First-principles data

r2SCAN on HSE06 geometries gives Sc on Hf's site next to a vacancy of O in monoclinic HfO2 (space group P21/c) (charge 0, spin 1/2, on the O site with 3 Hf at a mean 2.08 Å, about C1 symmetry, nucleus: O with 3 Hf at 2.04 to 2.16 Å, 3.73 Å from the atom with the most spin) (remark: in a test radical the isotropic part was over 25% off the all-electron value) a ¹⁷O isotropic hyperfine coupling constant of -9.21 MHz and an anisotropic ¹⁷O hyperfine coupling constant b (A∥ = a + 2b) of -1.73 MHz.